With r²SCAN+SOC, we obtain for n-type conduction in triclinic C$_{11}$H$_{9}$CuIN$_{3}$O (space group P$\bar{1}$) (remark: The undoped crystal's own electrons and holes change the coefficient by 10 μV/K or more up to 10¹⁸ per cm³ at 900 K, and the second set's often at heavier doping and lower temperature too. Those values hang on the gap, and on giving electrons and holes the same relaxation time. r2SCAN usually makes a gap too narrow. HSE06 gives these bands a gap of 2.62 eV) a highest power factor over relaxation time (300 K) of 4.3 ×10¹⁰ W/(m K² s), a highest power factor over relaxation time (600 K) of 4.4 ×10¹⁰ W/(m K² s) and a highest power factor over relaxation time (900 K) of 3.9 ×10¹⁰ W/(m K² s).